DFT results

Q: What does r²SCAN + one-dimensional multiphonon theory with HSE06 coupling give for Fe_Ga in monoclinic gallium sesquioxide (Ga sublattice position coordinated by 6 O atoms, mean separation 2.00 Å, total spin magnetization 5 μB (charge state 0), 4 μB (charge state -1)) (remark: one charge would lose its carrier to a band; this level is far from its measurements; such values missed their lab check badly, and real capture can be far faster)?
A: The direct nonradiative multiphonon electron capture cross section at room temperature, initial charge state 0 is 2.8e-20 cm².

Task: estimate the r²SCAN molecular dynamics result for one impact of a neutral 25 eV Ar atom on single-layer MoS2 nanosheet (normally incident, aimed 1.44 Å from one top-layer S atom and 1.89 Å from another, substrate temperature 0 K, depths relative to the highest substrate atom, negative above it) (remark: one trajectory, not a mean).
Answer: nearest-neighbor distance dNN of the projectile at 1.2 fs 3.71 Å, nearest-neighbor distance dNN of the projectile at 7.1 fs 3.12 Å, nearest-neighbor distance dNN of the projectile at 13.1 fs 2.57 Å, nearest-neighbor distance dNN of the projectile at 19.2 fs 2.11 Å, nearest-neighbor distance dNN of the projectile at 26.3 fs 1.88 Å and nearest-neighbor distance dNN of the projectile at 38.3 fs 2.10 Å

Task: estimate the transition-state theory on RPBE//r²SCAN+rVV10 result for the reaction H* + H* → H2(g) (recombinative desorption) with one atom from each of two neighbouring top atoms that aren't dimerised (GeH-H and GeH-H) on biaxially strained H-covered Ge(001)-(2×1), ε = −1.5% (2.48 nm² surface cell) (remark: r2SCAN+rVV10 missed its lab check on barriers; a lower path may exist).
Answer: lg(k/s⁻¹) at 300 °C -0.6, lg(k/s⁻¹) at 400 °C 1.8 and lg(k/s⁻¹) at 500 °C 3.6

Q: What does RPBE//r²SCAN+rVV10 give for the reaction In(CF3COO)2* + CF3COOH(g) → In(CF3COO)3* + H* (on O) at a top In atom (originally bonded to 5 O) on (111)-oriented bixbyite In2O3 with a clean surface (1.78 nm² surface cell) (remark: not checked against measurements; a state may be metastable)?
A: The reaction energy of the ligand's uptake is -0.39 eV.

Task: estimate the r²SCAN result for the twin boundary on (21-33) in AlB2-type TiB2.
Answer: minimum B-B separation 1.68 Å, d_min(B-Ti) 2.22 Å and minimum Ti-Ti separation 2.80 Å

Q: What does GGA-PBEsol give for the band of the C-C stretch of CH bonded to two C and Hf (mixed with the bend of CH bonded to two C and Hf; C-C stretch of CH3 bonded to C; the 3rd highest in wavenumber of 3 such; 2 modes per cell) at the reacting site after the step O-H* + Hf(MeCp)2Me(OMe) → O-Hf(MeCp)2(OMe)* + CH4 on (101) surface of α-cristobalite SiO2 with 4.9 Q³ silanols/nm² (cell area 1.6 nm²) (remark: not checked against measurements; the product may have lower forms; rough, from few k-points)?
A: The IIR per cell (in-plane, x + y) is 2.1 km/mol.

Q: What does r²SCAN+rVV10//rev-vdW-DF2 give for dissociation of adsorbed AlBr2I into adsorbed AlBr2 and an adsorbed I atom on Al-terminated γ-TiAl(110) (remark: this method puts whole depositions too far uphill; the slab's lower magnetic state isn't used)?
A: The ΔEr (each adsorbed species calculated separately) is -0.01 eV.

Q: What does r²SCAN-D4//ωB97X-D3(BJ) give for the gas-phase dissociative ionization e⁻ + AlHMe2 → AlHMe + CH3⁺ + 2 e⁻ (remark: not checked against measurements)?
A: The thermodynamic threshold (T = 0 K) is 13.40 eV.